First-principles data

With HSE06, we obtain for Ti on Hf's site in HfO2 (Pca21) (charge +2, spin 1, about C1 symmetry, nucleus: Hf with 7 O at 2.09 to 2.21 Å, 2.17 Å from the atom with the most spin) (remark: hardly checked against measurements for such a metal; a lower, rearranged state exists; the electron may be partly the host's own; the isotropic part lacks core polarization) a smallest-magnitude principal value of the ¹⁷⁷Hf hyperfine tensor of -9.22 MHz, an intermediate-magnitude principal value of the ¹⁷⁷Hf hyperfine tensor of -9.60 MHz and a ¹⁷⁷Hf principal hyperfine coupling constant (largest in magnitude) of -10.6 MHz.